Computed values

DFT (PBEsol) predicts that hexagonal Ti₂Nb₃N₅ (space group #187) has a ρ_calc of 7.220 g cm⁻³, an average nearest-neighbor distance ⟨d_NN⟩ of 2.174 Å, a cell parameter a of 2.913 Å, a lattice parameter c of 13.91 Å and a ⟨d⟩ from the Ti site to its 6 NNs of 2.157 Å.

DFT (r2SCAN) predicts that cubic Cs₂KAlCl₆ (space group #225) has a ρ_calc of 3.006 g cm⁻³, an average nearest-neighbor distance ⟨d_NN⟩ of 2.687 Å, a cell parameter a of 10.64 Å and an average distance from the Cl site to its first coordination shell of 2.334 Å.

DFT (r2SCAN) gives orthorhombic Y₂Mn₂CoRuGe₄ (space group #21) a ρ_calc of 7.200 g cm⁻³, an average nearest-neighbor distance ⟨d_NN⟩ of 2.555 Å, a cell parameter a of 5.653 Å, a b-axis length of 10.66 Å, a lattice parameter c of 5.653 Å and a ⟨d⟩ from the Ru site to its 4 NNs of 2.473 Å.

DFT (r2SCAN) predicts that MoSSe (space group Pnma) has a ρ_calc of 6.465 g cm⁻³, an average nearest-neighbor distance ⟨d_NN⟩ of 2.487 Å, a cell parameter a of 9.226 Å, a b-axis length of 3.389 Å, a lattice parameter c of 6.802 Å and a ⟨d⟩ from the Mo site to its 7 NNs of 2.545 Å.